Calculations on the (10-10) facet of Hf2Ni9Sn in P-3m1, no. 164 (without spin polarization) with DFT (PBEsol) yield a work function of 4.5 eV.
With DFT (r2SCAN), we obtain for the (01-15) surface of Mn3Co2 in R-3m a work function of 4.4 eV.
Calculations on the (01-12) facet of MnCoGa in P-3m1, no. 164 with DFT (r2SCAN) yield a work function of 4.6 eV.
With DFT (r2SCAN), we obtain for the (103) facet of YNb2Al4 in I4/mmm, no. 139 a work function of 3.7 eV.